LDA run on TaNb4N5 (P-6m2) finished: formation enthalpy = -1.6 eV per atom